DFT results

DFT (PBEsol) run on tetragonal Pd5 Pt3 Si4 (#121) finished: bulk modulus B = 199 GPa